Computed values

Task: estimate the r2SCAN+rVV10 result for a top Zr atom (originally bonded to 6 F; already out on the surface, 6.4 Å from its lattice site) carrying 2 SCH3 (the surface has 2 F fewer) on fluorinated (-111) facet of m-ZrO2 carrying 18.0 F per square nanometre (in a rebuilt form of the surface, 1.33 nm² cell) (remark: a state may be metastable; includes a rearrangement of the surface; the surface has many rebuilt forms, and lower ones may exist; the surface is metastable, as it has a lower form).
Answer: Bader charge on Zr 2.64 e, Σq_Bader over the ligands -0.89 e, outward displacement Δz of the zirconium atom -0.18 Å, d_min(Zr–surface) 2.17 Å and number of remaining Zr–surface bonds 2

Task: estimate the HSE06 on r2SCAN geometries result for an In atom (bonded to 6 O; 3.14 Å from the defect) at interstitial H (charge -1; as a hydroxyl; nearest metals Zn at 2.6 Å, In at 2.7 Å, In at 3.0 Å, In at 3.1 Å and In at 3.1 Å) in amorphous In-Ga-Zn oxide (In:Ga:Zn = 2:1:1) (remark: such values missed their lab check, which had only other elements; a learned potential made the glass; metals trap two of the electrons, and in HSE06 such forms are almost never as stable as charge +1; includes a lasting rearrangement of the glass; the sign means little, as η is near 1).
Answer: ¹¹⁵In NQCC (C_Q) 146 MHz